Computed values

[HISS] monoclinic hafnium oxide, Si–Nb complex (Si_Hf–Nb_Hf), net spin 1 μB at charge -2 and 2 μB at charge -3 (remark: may be a broken-symmetry spin state; the pair isn't bound at some charges; the host also self-traps holes; such values missed their lab check): classical (Franck-Condon) emission energy for radiative hole capture at charge -3 = 4.76 eV